Calculated properties

When a surface Zr atom (bonded to 8 O; 1.9 Å below the adsorbate-free surface's top heavy atom) beside intact adsorbed CF3COOH on hydroxylated monoclinic ZrO2(-111), with 4.5 bridging OH per nm² (coverage 0.75 per nm²) is calculated with r2SCAN+rVV10 (remark: at best metastable, as a reacted form is lower; a bond of the surface opens), the minimum bond distance r_min(Zr–O) is 2.08 angstrom and the maximum Zr–O bond length is 2.33 angstrom.